DFT results

- amorphous SiO2 with 4.1 OH per nm², reaction O-H* + Ru(acac)3 → O-Ru(acac)2* + Hacac (Ru(acac)3 = tris(acetylacetonato)ruthenium) at a full inhibitor layer of acetic acid (bound by AcOH + OH* → C2H3O2* + H2O; 3.4 per nm²), 1.45 nm² cell: optB88-vdW//r2SCAN+rVV10 (remark: not checked against measurements; an unconfirmed saddle; crowded by its periodic images; one patch of a glass that a learned potential made; the slab has a lower form) activation barrier from the adsorbed state 2.47 eV